DFT results

Within PET-MAD-S 1.6 (machine-learned potential), Ti3Zn6SiGe2 (C2/m) is found to have a bulk modulus of 107 GPa.
Within DD-RSH-CAM, Cs2SrCaCl6 (Fm-3m) is found to have a calculated smallest direct gap of 8.512 eV.
Ga9NAs8 (P31m) (+0.8% biaxial strain in the (10-10) plane) was studied in HSE06, where its calculated band gap equals 0.28 eV.
BaPdO3 (P63mc) was studied in PET-OMat-S (machine-learned potential), where its volume equals 15.8 Å³ per atom.